With PBEsol, we obtain for rhombohedral NaScS2 in R3m an electron effective mass of 0.82 m_0.
With r2SCAN, we obtain for rhombohedral Sr2NF (strontium nitride fluoride) in R-3m an electron effective mass of 0.37 m_0.
With LDA, we obtain for tetragonal Rb2InH5 in I4mm an electron effective mass of 0.71 m_0.
Calculations on orthorhombic MgHg2SSe2 in Cmc21 with PBEsol yield an electron effective mass of 0.05 m_0.
With PBEsol, we obtain for LaAlSeS in Pm (remark: doubtful) an electron effective mass of 0.70 m_0.
Calculations on tetragonal AgZn2AlTe4 in I-42m with HISS yield an electron effective mass of 0.14 m_0.
Calculations on orthorhombic Ba2Sr2SbBr5 in Immm with r2SCAN yield an electron effective mass of 0.45 m_0.
With SOGGA, we obtain for tetragonal Ga2Al4P3Sb3 in P-4m2 an electron effective mass of 0.13 m_0.
With r2SCAN, we obtain for orthorhombic Li2InCl3 in Immm an electron effective mass of 0.56 m_0.
Calculations on tetragonal Cu2AlBSe4 in I-4 with PBEsol yield an electron effective mass of 0.13 m_0.
Calculations on InAl2NP2 in I-4m2 with r2SCAN yield an electron effective mass of 0.13 m_0.
With LDA, we obtain for cubic Ba2ScVO6 in Fm-3m an electron effective mass of 0.81 m_0.
Calculations on rhombohedral TlSrSCl in R3m with LDA yield an electron effective mass of 0.30 m_0.
With vdW-DF, we obtain for tetragonal Al2BP2As in I-4m2 an electron effective mass of 0.36 m_0.
With mTASK, we obtain for Rb2KInI3Br in Pm (remark: doubtful) an electron effective mass of 0.86 m_0.
With r2SCAN, we obtain for Ca2ScTaO6 in I4/m (remark: doubtful) an electron effective mass of 0.89 m_0.